{"compound": "thulium cobaltite (TmCoO3)", "space_group": "Pnma, #62", "system": "(121)-oriented surface, ISPIN = 1", "method": "r²SCAN+U", "E_surf [J/m²]": 1.90}
{"compound": "V4InAlC2", "space_group": "P-6m2", "method": "r²SCAN", "enthalpy of formation [eV/atom]": -0.50}
{"compound": "Bi5Se8", "space_group": "F-43m, #216", "method": "r²SCAN+rVV10", "remark": "the magnetic order is undecided", "maximum atomic magnetic moment μ_max [μB]": 0.08, "saturation magnetization [T]": 0.02, "absolute value of the spin polarization at EF [%]": 24}
{"compound": "CaMg2Sb2", "space_group": "P-3m1, #164", "method": "HSE06", "calculated direct gap Eg^dir [eV]": 2.06}
{"compound": "(130)-oriented Zr4AlN2 surface", "space_group": "Cmcm, #63", "method": "r²SCAN", "E_surf [J/m²]": 1.70}
{"compound": "Ca2Zn17", "space_group": "R-3m, #166", "method": "r²SCAN", "crystallographic density Dx [g cm⁻³]": 6.59, "energy above the convex hull of competing phases [meV per atom]": 15, "cohesive energy Ec [eV/atom]": 1.73, "total DOS at the Fermi energy [per eV per atom]": 0.31}
{"compound": "Ba3Hf2O7", "space_group": "I4/mmm, #139", "method": "r²SCAN", "high-frequency dielectric constant ε∞ (r2SCAN)": 4.16}
{"compound": "Ti2Rh6B", "space_group": "Fm-3m, #225", "method": "r²SCAN", "crystallographic density Dx [g cm⁻³]": 9.99, "energy above the convex hull of competing phases [meV per atom]": -61, "cohesive energy Ec [eV/atom]": 6.07, "total DOS at the Fermi energy [per eV per atom]": 0.56}
{"compound": "Sc3RuAg2", "space_group": "Cmmm, #65", "method": "r²SCAN", "crystallographic density Dx [g cm⁻³]": 6.71, "energy above the convex hull of competing phases [meV per atom]": 29, "cohesive energy Ec [eV/atom]": 4.42, "total DOS at the Fermi energy [per eV per atom]": 0.64}
{"compound": "BaCu3O4", "space_group": "Pm-3n, #223", "method": "r²SCAN+U, Reuss's bound at 300 K", "r2SCAN+U Reuss bulk modulus BR at 300 K [GPa]": 126.6}
{"compound": "Li2VF6", "space_group": "P4_2/mnm, #136", "method": "r²SCAN+U", "enthalpy of formation [eV/atom]": -3.15}
{"compound": "Zr6BI12", "space_group": "R-3, #148", "method": "r²SCAN+rVV10", "bulk modulus B [GPa]": 22}